At the rSCAN level, alpha-WSi₂ shows an average DOS within approximately ±0.2 eV of the Fermi level of 0.068 states/eV per atom.
At the AM05 level, PbSiCSn (space group P3m1) shows an average DOS within approximately ±0.2 eV of the Fermi level of 0.327 states/eV per atom.
According to SCAN, Zr₂TiPdSi₄ (space group Pm) ([001] axis strained by +4.5%, remaining dimensions unchanged) has an average DOS within approximately ±0.2 eV of the Fermi level of 0.388 states/eV per atom.
According to PW91, W₂GeSi₃ (space group Amm2) has an average DOS within approximately ±0.2 eV of the Fermi level of 0.124 states/eV per atom.
At the DFT (LDA) level, a sheet of MoReS4 shows an average DOS within approximately ±0.2 eV of the Fermi level of 0.480 states/eV per atom.
At the DFT (r2SCAN) level, TiAl (space group P4/nmm) ([110] axis strained by +3%, remaining dimensions unchanged) shows an average DOS within approximately ±0.2 eV of the Fermi level of 0.905 states/eV per atom and a uniaxial normal stress (compression negative) of 4.046 GPa.
According to DFT (PBE), full-Heusler Co₂FeAl (+1% uniaxial strain parallel to [001]) (remark: doubtful) has an average DOS within approximately ±0.2 eV of the Fermi level of 0.255 states/eV per atom and a spin polarization P close to the Fermi level of 71.02 %.
According to DFT (PBE), Fe3Ni3Si2 (space group Pmmm) (-1% biaxial strain in the (100) plane) has an average DOS within approximately ±0.2 eV of the Fermi level of 0.650 states/eV per atom, a spin polarization P close to the Fermi level of -55.63 %, a largest single-site spin moment (m_max) of 2.053 μ_B, a strain energy of 1.462 meV/atom and a mean in-plane stress σ∥ (positive = tensile) of -2.057 GPa.